Crystal & Functional & Shortest nearest-neighbor distance across the interface [Å] & Interfacial dipole [eV] \\
\hline
P63/mmc CrSb(10-11) on P42/m PdS(001) & r2SCAN+rVV10 & 2.28 & -1.62 \\